Calculated properties

* Heusler Ni2CuSn, (110) surface, sites: 1: RPA, on RPBE's structures adsorption energy of N in the RPA 0.48 eV, adsorption energy of O in the RPA 0.42 eV, adsorption energy of N less that of O in the RPA 0.06 eV
* orthorhombic B1 Hf3 N2 (space group No. 71), (101) surface, sites: 1: RPA, on RPBE's structures adsorption energy of N in the RPA -1.90 eV
* tetragonal In5 La1 Rh1 (space group No. 123), (001) surface, sites: 1: RPA, on RPBE's structures adsorption energy of N in the RPA 0.15 eV
* orthorhombic Ge1 Sr4 Zn3 (space group No. 25), (001) surface, sites: 1: RPA, on RPBE's structures adsorption energy of N in the RPA -0.81 eV
* cubic Al1 Se3 Y4 (space group No. 221), (100) surface, sites: 1: RPA, on RPBE's structures adsorption energy of N in the RPA -0.80 eV